compound	symmetry	functional	remark	compression modulus [GPa]
AgNi2IO6	R3	PBEsol	not the ground state; doubtful: the run may have ended in a false, metastable or unconverged electronic or spin state	139
rhombohedral barium calcium bismuth bromide BaCaBiBr	R-3m	r2SCAN	-	28
orthorhombic Li2Ce2O2TeS	Imma	MACE-MPA-0 (machine-learned potential)	-	48
trigonal cobalt nitride Co6N	P-31m	MACE-MPA-0 (machine-learned potential)	-	181
orthorhombic intermetallic MgTiAg4	Cmmm	HSE06	-	98
monoclinic ZnAu2SiS3Se	Cm	PET-OMat-S (machine-learned potential)	-	16
tetragonal intermetallic Ni9AuSn2	P4/mmm	PBEsol	-	195
orthorhombic intermetallic Y4AuAl3	Pmm2	PET-OMat-S (machine-learned potential)	-	63
cubic tetrafluorosilane	I-43m	HSE06+D3	-	8
tetragonal tantalum molybdenum nitride TaMoN	P4/nmm	BEEF-vdW	-	297
TaW3S4Se4	Imm2	rVV10	-	54
CdGaBiSe	R3m	PET-OMat-S (machine-learned potential)	-	37